Q: What does GGA-PBEsol give for Sn4Ge3Si3 (R3m) (+5.4% shear strain between [11-20] and [0001])?
A: The calculated band gap is 0.00 eV.